Relaxed structures from a DFT study of the reaction WF6 → WF5* + F* (dissociative adsorption) on bare Ir(111)

They can include metastable forms and reference structures, such as a clean host or a free molecule. Learned potentials proposed many of the starting structures, and made any amorphous part.

A slab (F6Ir64W), relaxed in r2SCAN+rVV10 with the first 32 atoms held:
71
Lattice="10.8437 0 0 -5.4218 9.3909 0 0 0 25" pbc="T T F"
Ir 0 1.565 6
Ir 2.711 1.565 6
Ir 5.422 1.565 6
Ir 8.133 1.565 6
Ir -1.355 3.913 6
Ir 1.355 3.913 6
Ir 4.066 3.913 6
Ir 6.777 3.913 6
Ir -2.711 6.261 6
Ir 0 6.261 6
Ir 2.711 6.261 6
Ir 5.422 6.261 6
Ir -4.066 8.608 6
Ir -1.355 8.608 6
Ir 1.355 8.608 6
Ir 4.066 8.608 6
Ir 1.355 0.783 8.213
Ir 4.066 0.783 8.213
Ir 6.777 0.783 8.213
Ir 9.488 0.783 8.213
Ir 0 3.13 8.213
Ir 2.711 3.13 8.213
Ir 5.422 3.13 8.213
Ir 8.133 3.13 8.213
Ir -1.356 5.478 8.213
Ir 1.355 5.478 8.213
Ir 4.066 5.478 8.213
Ir 6.777 5.478 8.213
Ir -2.711 7.826 8.213
Ir 0 7.826 8.213
Ir 2.711 7.826 8.213
Ir 5.422 7.826 8.213
Ir 2.709 0 10.392
Ir 5.419 0.001 10.393
Ir 8.13 0.001 10.392
Ir 10.841 0.001 10.392
Ir -1.357 2.349 10.397
Ir 1.353 2.349 10.396
Ir 4.064 2.349 10.392
Ir 6.774 2.349 10.392
Ir -0.002 4.696 10.396
Ir 2.709 4.697 10.392
Ir 5.419 4.697 10.391
Ir 8.129 4.697 10.392
Ir -1.358 7.045 10.392
Ir 1.353 7.045 10.392
Ir 4.064 7.045 10.39
Ir 6.774 7.045 10.391
Ir 0.001 1.561 12.571
Ir 2.715 1.563 12.568
Ir 5.422 1.564 12.57
Ir 8.129 1.563 12.568
Ir -1.358 3.914 12.57
Ir 1.36 3.914 12.57
Ir 4.069 3.912 12.568
Ir 6.776 3.912 12.567
Ir -2.711 6.262 12.568
Ir 0 6.264 12.568
Ir 2.713 6.262 12.567
Ir 5.423 6.261 12.569
Ir -4.064 8.606 12.568
Ir -1.354 8.608 12.569
Ir 1.356 8.608 12.569
Ir 4.066 8.606 12.567
F -0.01 1.63 15.467
F -1.293 3.89 15.474
F 1.306 3.872 15.466
W 0.004 3.129 16.555
F -1.304 2.384 17.61
F 1.309 2.363 17.6
F 0.019 4.635 17.61

A slab (F6Ir64W), relaxed in r2SCAN+rVV10 with the first 32 atoms held:
71
Lattice="10.8437 0 0 -5.4218 9.3909 0 0 0 25" pbc="T T F"
Ir 0 1.565 6
Ir 2.711 1.565 6
Ir 5.422 1.565 6
Ir 8.133 1.565 6
Ir -1.355 3.913 6
Ir 1.355 3.913 6
Ir 4.066 3.913 6
Ir 6.777 3.913 6
Ir -2.711 6.261 6
Ir 0 6.261 6
Ir 2.711 6.261 6
Ir 5.422 6.261 6
Ir -4.066 8.608 6
Ir -1.355 8.608 6
Ir 1.355 8.608 6
Ir 4.066 8.608 6
Ir 1.355 0.783 8.213
Ir 4.066 0.783 8.213
Ir 6.777 0.783 8.213
Ir 9.488 0.783 8.213
Ir 0 3.13 8.213
Ir 2.711 3.13 8.213
Ir 5.422 3.13 8.213
Ir 8.133 3.13 8.213
Ir -1.356 5.478 8.213
Ir 1.355 5.478 8.213
Ir 4.066 5.478 8.213
Ir 6.777 5.478 8.213
Ir -2.711 7.826 8.213
Ir 0 7.826 8.213
Ir 2.711 7.826 8.213
Ir 5.422 7.826 8.213
Ir 2.709 0.001 10.392
Ir 5.42 0.001 10.392
Ir 8.13 0.001 10.393
Ir 10.841 0.001 10.392
Ir 1.353 2.35 10.396
Ir 4.064 2.349 10.396
Ir 6.775 2.349 10.392
Ir 9.485 2.349 10.392
Ir -0.003 4.697 10.392
Ir 2.708 4.696 10.396
Ir 5.42 4.697 10.392
Ir 8.13 4.697 10.391
Ir -1.358 7.044 10.39
Ir 1.353 7.045 10.392
Ir 4.064 7.045 10.392
Ir 6.775 7.044 10.391
Ir -0.003 1.563 12.568
Ir 2.712 1.562 12.57
Ir 5.426 1.563 12.568
Ir 8.134 1.565 12.569
Ir -1.357 3.912 12.568
Ir 1.353 3.914 12.571
Ir 4.071 3.914 12.57
Ir 6.779 3.912 12.568
Ir -2.71 6.26 12.569
Ir 0 6.262 12.567
Ir 2.711 6.264 12.568
Ir 5.423 6.262 12.567
Ir -4.067 8.606 12.568
Ir -1.354 8.606 12.568
Ir 1.356 8.608 12.569
Ir 4.067 8.608 12.569
F 2.724 1.631 15.454
F 1.396 3.872 15.459
F 3.993 3.896 15.503
W 2.685 3.119 16.558
F 1.364 2.332 17.567
F 3.978 2.367 17.628
F 2.648 4.611 17.633

A slab (F6Ir64W), relaxed in r2SCAN+rVV10 with the first 32 atoms held:
71
Lattice="10.8437 0 0 -5.4218 9.3909 0 0 0 25" pbc="T T F"
Ir 0 1.565 6
Ir 2.711 1.565 6
Ir 5.422 1.565 6
Ir 8.133 1.565 6
Ir -1.355 3.913 6
Ir 1.355 3.913 6
Ir 4.066 3.913 6
Ir 6.777 3.913 6
Ir -2.711 6.261 6
Ir 0 6.261 6
Ir 2.711 6.261 6
Ir 5.422 6.261 6
Ir -4.066 8.608 6
Ir -1.355 8.608 6
Ir 1.355 8.608 6
Ir 4.066 8.608 6
Ir 1.355 0.783 8.213
Ir 4.066 0.783 8.213
Ir 6.777 0.783 8.213
Ir 9.488 0.783 8.213
Ir 0 3.13 8.213
Ir 2.711 3.13 8.213
Ir 5.422 3.13 8.213
Ir 8.133 3.13 8.213
Ir -1.356 5.478 8.213
Ir 1.355 5.478 8.213
Ir 4.066 5.478 8.213
Ir 6.777 5.478 8.213
Ir -2.711 7.826 8.213
Ir 0 7.826 8.213
Ir 2.711 7.826 8.213
Ir 5.422 7.826 8.213
Ir -0.001 0.004 10.388
Ir 2.709 0.025 10.42
Ir 5.417 0.01 10.393
Ir 8.13 0.002 10.387
Ir -1.355 2.35 10.388
Ir 1.367 2.357 10.431
Ir 4.064 2.353 10.393
Ir 6.771 2.353 10.387
Ir 0.018 4.687 10.419
Ir 2.713 4.694 10.394
Ir 5.412 4.694 10.386
Ir 8.124 4.697 10.389
Ir -1.358 7.045 10.379
Ir 1.359 7.039 10.395
Ir 4.065 7.04 10.387
Ir 6.772 7.042 10.39
Ir -0.028 1.549 12.561
Ir 2.721 1.544 12.599
Ir 5.451 1.554 12.564
Ir 8.136 1.564 12.565
Ir -1.375 3.913 12.564
Ir 1.341 3.931 12.595
Ir 6.779 3.914 12.562
Ir -2.71 6.26 12.565
Ir -0.013 6.274 12.561
Ir 2.716 6.292 12.563
Ir 5.424 6.262 12.562
Ir -4.077 8.592 12.565
Ir -1.349 8.591 12.561
Ir 1.355 8.608 12.566
Ir 4.067 8.612 12.565
Ir 4.065 3.911 12.717
F 2.882 1.852 14.63
F 1.684 3.919 14.626
W 3.77 3.751 15.183
F 5.357 4.674 15.511
F 4.992 2.4 15.587
F 3.203 5.489 15.566
F 2.819 3.209 16.681

A slab (F6Ir64W), relaxed in r2SCAN+rVV10 with the first 32 atoms held:
71
Lattice="10.8437 0 0 -5.4218 9.3909 0 0 0 25" pbc="T T F"
Ir 0 1.565 6
Ir 2.711 1.565 6
Ir 5.422 1.565 6
Ir 8.133 1.565 6
Ir -1.356 3.913 6
Ir 1.356 3.913 6
Ir 4.066 3.913 6
Ir 6.777 3.913 6
Ir -2.711 6.261 6
Ir 0 6.261 6
Ir 2.711 6.261 6
Ir 5.422 6.261 6
Ir -4.066 8.608 6
Ir -1.356 8.608 6
Ir 1.356 8.608 6
Ir 4.066 8.608 6
Ir 1.356 0.783 8.214
Ir 4.066 0.783 8.214
Ir 6.777 0.783 8.214
Ir 9.488 0.783 8.214
Ir 0 3.13 8.214
Ir 2.711 3.13 8.214
Ir 5.422 3.13 8.214
Ir 8.133 3.13 8.214
Ir -1.356 5.478 8.214
Ir 1.356 5.478 8.214
Ir 4.066 5.478 8.214
Ir 6.777 5.478 8.214
Ir -2.711 7.826 8.214
Ir 0 7.826 8.214
Ir 2.711 7.826 8.214
Ir 5.422 7.826 8.214
Ir 2.709 0.001 10.393
Ir 5.42 0.001 10.393
Ir 8.13 0.001 10.392
Ir 10.842 0 10.392
Ir 1.353 2.349 10.397
Ir 4.065 2.349 10.392
Ir 6.775 2.349 10.392
Ir 9.486 2.35 10.397
Ir -0.002 4.696 10.397
Ir 2.709 4.697 10.393
Ir 5.419 4.697 10.391
Ir 8.129 4.698 10.392
Ir -1.358 7.045 10.392
Ir 1.353 7.045 10.392
Ir 4.064 7.045 10.391
Ir 6.775 7.045 10.39
Ir 0.001 1.561 12.57
Ir 2.715 1.563 12.569
Ir 5.423 1.565 12.569
Ir 8.13 1.563 12.569
Ir -1.358 3.915 12.571
Ir 1.359 3.914 12.571
Ir 4.069 3.913 12.569
Ir 6.776 3.912 12.568
Ir -2.711 6.262 12.567
Ir 0.001 6.265 12.569
Ir 2.712 6.262 12.568
Ir 5.422 6.26 12.569
Ir -4.065 8.606 12.568
Ir -1.355 8.608 12.569
Ir 1.356 8.608 12.57
Ir 4.066 8.606 12.568
F -0.039 1.628 15.457
F -1.298 3.906 15.458
F 1.302 3.854 15.477
W -0.021 3.125 16.55
F 1.261 2.34 17.609
F -1.352 2.392 17.585
F 0.003 4.627 17.61
